HSE06 hybrid DFT predicts that O_i near the SiO2/4H-SiC(0001) and (000-1) interfaces (structure model 3) (5.6 Å into the 4H-SiC from interface 1, the Si face, (0001), of 4H-SiC against SiO2, bonded to 1 C + 2 Si at charge +2, bonded to 4 Si at charge -2) (remark: one site in one model; shallow levels aren't counted; its depth differs with its charge) has a lowest-formation-energy charge state with the Fermi level at the valence band edge of 4H-SiC of 1 e and a q at E_F = E_CBM (4H-SiC) of -2 e.
HISS gives a vacancy on the Si site near the Al2O3-on-4H-SiC(0001) interface (5.9 Å into the 4H-SiC from interface 1, the Si face, (0001), of 4H-SiC against Al2O3, at a site bonded to 4 C) (remark: one site in one model; shallow levels aren't counted; the defect moves or rebonds away from this site) a lowest-formation-energy charge state with the Fermi level at the valence band edge of 4H-SiC of 2 e and a q at E_F = E_CBM (4H-SiC) of -4 e.